DFT results

LiSr3OsO6 in #167, 189Os Mössbauer parameters
functional: DFT (r2SCAN)
quadrupole coupling (Os): -2.19 mm/s
field gradient Vzz (Os): -3.08 ×10²¹ V/m²
field gradient's asymmetry (Os): 0.00

Sr2AuGe2Si in #69
functional: DFT (r2SCAN)
field gradient Vzz (Au): 32.3 ×10²¹ V/m²
field gradient's asymmetry (Au): 0.28
quadrupole coupling size (Au): 427 MHz
highest NQR line (Au): 217 MHz
field gradient's asymmetry (Ge): 0.53

Sr2Ag3AuZn4 in #115
functional: DFT (r2SCAN)
field gradient Vzz (Au): 19.6 ×10²¹ V/m²
field gradient's asymmetry (Au): 0.00

V2Ga2Al7 in #12
functional: DFT (r2SCAN)
elastic constant (C35): 8.1 GPa

Mn2Ni3Si in #194
functional: r2SCAN with spin–orbit coupling
orbital moments (spins along c, Mn): 0.015 μB
orbital moments (spins along a, Mn): 0.013 μB

BiHgBr5 in #15
functional: r2SCAN+rVV10
field gradient Vzz (Hg): -26.4 ×10²¹ V/m²
field gradient's asymmetry (Hg): 0.31

Mg2Ir3P in R-3m
functional: DFT (r2SCAN)
quadrupole coupling size (Ir): 419 MHz
highest NQR line (Ir): 214 MHz

Fe3Ir in #71
functional: DFT (r2SCAN)
field gradient Vzz (Ir): 3.11 ×10²¹ V/m²
field gradient's asymmetry (Ir): 0.31
quadrupole coupling size (Ir): 61.4 MHz
highest NQR line (Ir): 31.2 MHz

Li3DyBi2S6 in C2/m
functional: hybrid DFT (HSE06)
remark: 4f levels left out
theoretical band gap with spin-orbit coupling: 1.97 eV
theoretical least direct gap with spin-orbit coupling: 2.32 eV

RuAu2Zn5 in #139, 197Au Mössbauer parameters
functional: DFT (r2SCAN)
quadrupole splitting (Au): 0.76 mm/s
field gradient Vzz (Au): 7.16 ×10²¹ V/m²
field gradient's asymmetry (Au): 0.00

CaNiP4O12 in #15, 300 K
functional: r2SCAN+U
lattice thermal conductivity: 2.3 W/(m K)
isotopically pure lattice thermal conductivity: 2.3 W/(m K)
lattice thermal conductivity in 100 nm grains: 1.8 W/(m K)
lattice thermal diffusivity: 1.1 mm²/s
heat capacity weighted anharmonic linewidth percent of frequency: 2.0

I4/mmm Sr4P2O(001) on P3121 GeO2(10-11)
functional: r2SCAN+rVV10
work of separation: 1.49 J/m²
interface dipole: -1.59 eV